Crystal; Case; Method; Remark; Result
adsorbed HfCl4 on bare Ru(10-10); coverage 1.09 per nm², intact; r²SCAN+rVV10; this method missed its lab check; adsorption energy (negative if bound) -4.49 eV
SiH2(NMe2)2 adsorbed on bare monoclinic HfO2(-111); coverage 0.76 per nm², intact; RPBE-D3//r²SCAN+rVV10; not checked against measurements; adsorption energy (negative if bound) -1.74 eV
SiH3(NMe2) adsorbed on amorphous SiO2 with 4.1 OH per nm²; coverage 0.69 per nm², intact; RPA+rSE@PBEsol//r²SCAN+rVV10; "not checked against measurements; one small patch, and a learned potential made the glass; the surface is metastable, as it has a lower form"; adsorption energy (negative if bound) -0.81 eV
SiH4 adsorbed on clean Si(100)-(2×2), primitive cell, buckled dimers; coverage 0.85 per nm², intact; r²SCAN+rVV10; "this method missed its lab check; at best metastable, as a reacted form is lower in r2SCAN+rVV10"; adsorption energy (negative if bound) -0.43 eV
N2H4 adsorbate on a fluorinated α-Al2O3(0001) slab, 15.3 bridging F atoms/nm²; coverage 0.73 per nm², intact; ωB97M-V//r²SCAN+rVV10; not checked against measurements; adsorption energy (negative if bound) -0.28 eV
chd adsorbed on Mo(110) precovered with 10.7 H per nm²; 1.12 nm² cell, chd: 1,3-cyclohexadiene; rev-vdW-DF2; this method missed its lab check on clean surfaces; "adsorption energy E_ads (negative = bound) -2.32 eV; coverage-induced change in adsorption energy from the clean surface (positive if weaker) 0.35 eV"
N2 on Ir(111); -; RPBE//rev-vdW-DF2; the same calculation in rev-vdW-DF2 missed its lab check; "adsorption energy E_ads (negative = bound) -0.18 eV; formation energy w.r.t. NH3(g) + H2(g) 1.43 eV"